Computed values

SCAN predicts that neutral magnesium on the zirconium site (site 2 of 2) in MgZr3 (Pmmn) (32-atom cell) has a density of electronic states g(E) within roughly 0.4 eV on either side of the Fermi level of 1.043 states/eV per atom.
HSEsol predicts that NbVNi6 (P-6m2) has a density of electronic states g(E) within roughly 0.4 eV on either side of the Fermi level of 0.361 states/eV per atom, an isotropic shear modulus μ (Hill approximation) of 111.9 GPa, an isotropic Young's modulus in the Voigt–Reuss–Hill (VRH) scheme of 292.5 GPa, a Γ-point frequency of the computational cell's topmost phonon branch of 310.1 cm-1, a mixing energy relative to VNi3 and NbNi3 in the P63/mmc structure of 9.393 meV atom⁻¹ and a Poisson's ratio (Voigt–Reuss–Hill average) of 0.307.
HSE12s gives Sc5AsSe5 (C2/m) a density of electronic states g(E) within roughly 0.4 eV on either side of the Fermi level of 0.274 states/eV per atom.
DFT-r2SCAN predicts that GaPtAg6 (P4/mmm) has a density of electronic states g(E) within roughly 0.4 eV on either side of the Fermi level of 0.285 states/eV per atom and a mixing energy relative to PtAg3 and GaAg3 in the Pm-3m structure of -14.52 meV atom⁻¹.
DFT-PBEsol predicts that bismuth incorporated on the indium sublattice (6-fold site) in Pt2In3 (P-3m1) (1 in 18) has a density of electronic states g(E) within roughly 0.4 eV on either side of the Fermi level of 0.285 states/eV per atom.
DFT-PBEsol predicts that a neutral vacancy on the tantalum sublattice (site 2 of 3) in Ta3WMo8 (P1) (24-atom cell) has a density of electronic states g(E) within roughly 0.4 eV on either side of the Fermi level of 0.677 states/eV per atom.
DFT-PBEsol predicts that a sheet of Cr2Te2BrI has a density of electronic states g(E) within roughly 0.4 eV on either side of the Fermi level of 0.258 states/eV per atom, a spin polarization near the Fermi level of 74.47 % and a highest spin moment of any atom of 3.051 μ_B.
HISS gives Mg5Rh6Bi (Cmmm) a density of electronic states g(E) within roughly 0.4 eV on either side of the Fermi level of 0.266 states/eV per atom.
DFT-PBEsol gives a neutral aluminum interstitial in CaCuAl (I4/mmm) (30-atom cell) a density of electronic states g(E) within roughly 0.4 eV on either side of the Fermi level of 0.406 states/eV per atom.
HISS gives lithium incorporated on the palladium sublattice (next to 4 Ag, 2 La and 6 Pd) in LaPd5Ag2 (C2/m) (1 in 20) (remark: doubtful: the average over energy may be far from the value at the Fermi level itself, and can even change the other way) a density of electronic states g(E) within roughly 0.4 eV on either side of the Fermi level of 0.164 states/eV per atom.
DFT-r2SCAN gives Ag25Ge2 (Immm) (close pair) (remark: doubtful) a density of electronic states g(E) within roughly 0.4 eV on either side of the Fermi level of 0.225 states/eV per atom and an energy of the pair relative to the two isolated defects of 0.054 eV.
rMGGAC predicts that Hf6HgBi2 (P-62m) has a density of electronic states g(E) within roughly 0.4 eV on either side of the Fermi level of 0.486 states/eV per atom.
DFT-r2SCAN gives ZrTiNi4Al2 (P4/mmm) a density of electronic states g(E) within roughly 0.4 eV on either side of the Fermi level of 0.697 states/eV per atom.
DFT (LDA) predicts that Mo6PtAg (Pm-3) has a density of electronic states g(E) within roughly 0.4 eV on either side of the Fermi level of 0.932 states/eV per atom.
r2SCAN+SOC gives a neutral vacancy on the zirconium sublattice (site 1 of 3) in Zr2S3 (R-3) (40-atom cell) a density of electronic states g(E) within roughly 0.4 eV on either side of the Fermi level of 0.403 states/eV per atom.
DFT-r2SCAN predicts that copper incorporated on the zinc sublattice (site 2 of 2) in Pd12Zn3Bi (P4/mmm) (1 in 6) has a density of electronic states g(E) within roughly 0.4 eV on either side of the Fermi level of 0.739 states/eV per atom.
optB88-vdW predicts that Mg2Zr4In9Pb (Cm) (middle pair) has a density of electronic states g(E) within roughly 0.4 eV on either side of the Fermi level of 0.490 states/eV per atom.
DFT-PBEsol predicts that neutral silicon on the palladium site (11-fold site) in SrPd6Si4 (P-6m2) (33-atom cell) has a density of electronic states g(E) within roughly 0.4 eV on either side of the Fermi level of 0.392 states/eV per atom.
optB88-vdW predicts that rhodium incorporated on the titanium sublattice in ZrTiSe4 (P2/m) (12.5% Rh) has a density of electronic states g(E) within roughly 0.4 eV on either side of the Fermi level of 0.211 states/eV per atom.
DFT-HSE06 predicts that a neutral Cu vacancy in LaCuZnGa2 (I-4m2) (25-atom cell) has a density of electronic states g(E) within roughly 0.4 eV on either side of the Fermi level of 0.351 states/eV per atom.
DFT-r2SCAN gives rhodium incorporated on the copper sublattice in T′-lanthanum cuprate (1 in 5) (remark: doubtful: the run may have ended in a false, metastable or unconverged electronic or spin state) a density of electronic states g(E) within roughly 0.4 eV on either side of the Fermi level of 0.192 states/eV per atom, a spin polarization near the Fermi level of -48.85 %, a M_tot per cell of 2.604 μ_B and a highest spin moment of any atom of 0.940 μ_B.
DFT-r2SCAN predicts that a neutral Ru vacancy (next to 1 Ni, 5 Ru and 7 Ta) in Ta5Ru6Ni (Immm) (24-atom cell) has a density of electronic states g(E) within roughly 0.4 eV on either side of the Fermi level of 0.552 states/eV per atom.
r2SCAN+rVV10 gives a neutral vacancy on the scandium sublattice in Sc2ZrO (Cmmm) (36-atom cell) a density of electronic states g(E) within roughly 0.4 eV on either side of the Fermi level of 0.856 states/eV per atom.
DFT-r2SCAN predicts that Ca2CoCu2O5 (Cmmm) has a density of electronic states g(E) within roughly 0.4 eV on either side of the Fermi level of 0.321 states/eV per atom, a spin polarization near the Fermi level of -34.18 % and a highest spin moment of any atom of 1.976 μ_B.
DFT-r2SCAN predicts that a neutral Nb vacancy in NbPd6Sn (P4/mmm) (32-atom cell) has a density of electronic states g(E) within roughly 0.4 eV on either side of the Fermi level of 0.354 states/eV per atom.
DFT-PBEsol predicts that a neutral Ra-on-Ca antisite in Ra2CaPtO6 (Fm-3m) (40-atom cell) has a density of electronic states g(E) within roughly 0.4 eV on either side of the Fermi level of 0.652 states/eV per atom.
DFT-HSE06 predicts that gallium incorporated on the germanium sublattice (site 2 of 9) in Sn2Ge9Si5 (Cm) (1 in 27) has a density of electronic states g(E) within roughly 0.4 eV on either side of the Fermi level of 0.051 states/eV per atom.
DFT-r2SCAN predicts that CaAg2In5 (Immm) has a density of electronic states g(E) within roughly 0.4 eV on either side of the Fermi level of 0.296 states/eV per atom.
HISS predicts that Sc3PtGa2Al3 (P-62m) has a density of electronic states g(E) within roughly 0.4 eV on either side of the Fermi level of 0.171 states/eV per atom.
DFT-r2SCAN predicts that zinc incorporated on the platinum sublattice (site 2 of 2) in orthorhombic Pt3Si (1 in 24) has a density of electronic states g(E) within roughly 0.4 eV on either side of the Fermi level of 0.312 states/eV per atom.
TM gives fluorite-type PtAl2 (Fm-3m) a density of electronic states g(E) within roughly 0.4 eV on either side of the Fermi level of 0.389 states/eV per atom.
r2SCAN+SOC predicts that magnesium incorporated on the scandium sublattice (next to 9 Ag and 1 Au) in Sc2AuAg3 (P4mm) (1 in 8) has a density of electronic states g(E) within roughly 0.4 eV on either side of the Fermi level of 0.404 states/eV per atom.